## tetragonal AgZn₄Ga₄ in I4/mmm, #139
r2SCAN results
CIELAB lightness L*: 94
CIELAB red-green coordinate a*: 0.00
CIELAB b* (+ yellow, − blue): -1
CIE 1976 a,b chroma: 1

## tetragonal Ti₃Co₂Al in P4/mmm, #123
r2SCAN results
CIELAB lightness L*: 77
CIELAB red-green coordinate a*: 0.00
CIELAB b* (+ yellow, − blue): -1
CIE 1976 a,b chroma: 1

## tetragonal Sr₂Sn₂Bi in P4/mbm, #127
r²SCAN+rVV10 results
CIELAB lightness L*: 80
CIELAB red-green coordinate a*: -1
CIELAB b* (+ yellow, − blue): 7
CIE 1976 a,b chroma: 7

## ZrCrAl6 in P4/mmm
r2SCAN results
CIELAB lightness L*: 77
CIELAB red-green coordinate a*: 2
CIELAB b* (+ yellow, − blue): -4
CIE 1976 a,b chroma: 4

## Ni4ZnN in C2/c
r2SCAN results
CIELAB lightness L*: 78
CIELAB red-green coordinate a*: 0.00
CIELAB b* (+ yellow, − blue): 6
CIE 1976 a,b chroma: 6

## MnZn2 in P6/mmm
r2SCAN results
CIELAB lightness L*: 78
CIELAB red-green coordinate a*: 3
CIELAB b* (+ yellow, − blue): 2
CIE 1976 a,b chroma: 4

## tetragonal Sr₂Ni₄BiSb₃ in P4̄m2, #115
r2SCAN results
CIELAB lightness L*: 67
CIELAB red-green coordinate a*: 8
CIELAB b* (+ yellow, − blue): 7
CIE 1976 a,b chroma: 11

## rhombohedral Sr₂Ca₂Zn₃ in R3̄m, #166
r2SCAN results
CIELAB lightness L*: 80
CIELAB red-green coordinate a*: 1
CIELAB b* (+ yellow, − blue): 2
CIE 1976 a,b chroma: 3